Computed values

Formula & Case & Method & Remark & Result \\
\hline
bare Ru(0001) surface & reaction Si(OH)(OtBu)3 → C12H27O4Si* + H* (by O-H scission; Si(OH)(OtBu)3 = tris(tert-butoxy)(hydroxy)silane) at a full inhibitor layer of (dimethylamino)trimethylsilane (bound by SiMe3(NMe2) → SiC5H14N* + ½ H2; 1.9 per nm²), less one molecule per cell,, surface cell area 1.57 nm² & r²SCAN+rVV10 & not checked against measurements & reaction energy to the adsorbed products, relative to the separated reactants -1.49 eV \\
bare Co(0001) surface & reaction C4H7O* → C3H7* + CO* at a full inhibitor layer of butanal (bound by butanal → C4H7O* + ½ H2; 6.1 per nm²), surface cell area 1.47 nm² & transition-state theory on r²SCAN+rVV10 & this method missed its lab check on layers' densities and losses; the products may lie far above their lowest places; with estimated vibrations & log k$_{b}$ (base 10, backward reaction, s⁻¹) at 250 °C 6.5 \\
Cu2O(100) with 5.6 bridging OH per nm² (a model of copper's native oxide), carrying the product of O-H* + Ru(acac)2(CO)2 → O-Ru(acac)(CO)2* + Hacac & reaction Ru(acac)(CO)2* + H2 → RuH(CO)2* + Hacac, surface cell area 1.43 nm² & r²SCAN+rVV10 & not checked against measurements; a lower path may exist; the precursor's own reaction is doubtful; the reference surface relaxed to a lower form; the surface rearranged as it relaxed & E$_{a}$ from the adsorbed state 1.33 eV; TS energy relative to separated reactants 0.89 eV \\
hydroxylated monoclinic HfO$_{2}$(-111) surface with 2.3 terminal and 2.3 bridging OH groups per nm² & HfCl4 adsorbed on a full inhibitor layer of butanethiol (bound by BuSH + OH* → C4H9S* + H2O; 3.8 per nm²), less one molecule per cell,, surface cell area 1.31 nm² & rev-vdW-DF2//r²SCAN+rVV10 & not checked against measurements & molecular E$_{ads}$, negative for exothermic adsorption -1.65 eV \\